DFT results

Within GGA-PBE, AgAl (P-6m2) is found to have a softest optical mode frequency at q = 0 (negative if unstable) of 125.9 cm^-1. Within GGA-PBEsol, NiSi2Ti (P4/mmm) is found to have a softest optical mode frequency at q = 0 (negative if unstable) of 59.85 cm^-1.